DFT results

At the r2SCAN level, Mg<sub>2</sub>Ti<sub>3</sub>O<sub>8</sub> (P31c, #159) shows a high-frequency dielectric constant ε<sub>∞</sub> (r2SCAN) of 4.47.
At the r2SCAN level, HfTa<sub>3</sub>C<sub>2</sub> (P3m1, #156) shows a mass per unit volume of 14.40 g/cm3, an energy relative to competing phases of 40 meV/atom, a cohesive energy of the solid of 8.26 eV per atom and a DOS at the Fermi level of 0.47 per eV per atom.